{"formula": "Ni2CuAl2", "sg": "I4/mmm", "xc": "revPBE", "remark": "doubtful: it includes the strain energy of another functional's geometry", "formation energy [eV/atom]": -0.35}
{"formula": "tungsten selenide WSe2", "case": "2D sheet", "xc": "MACE-MPA-0 (machine-learned potential)", "mean in-plane Young's modulus of the sheet [N/m]": 112.2}